Within PBEsol ΔSCF on r2SCAN+rVV10 geometries, a surface Rh atom (bonded to 9 Rh, and to N of the adsorbate; 0.1 Å above the adsorbate-free surface's top heavy atom) beside intact adsorbed pyrrole on adsorbate-free Rh (111) facet (areal coverage of 1.01 per square nanometer) (remark: its lab check passed, but had no case like this) is found to have a Rh 3d5/2 core-level binding energy relative to E_F (calibrated against one experimental peak) of 307.09 eV and an E_B(Rh 3d5/2) − E_B(substrate Rh 3d5/2) of -0.12 eV.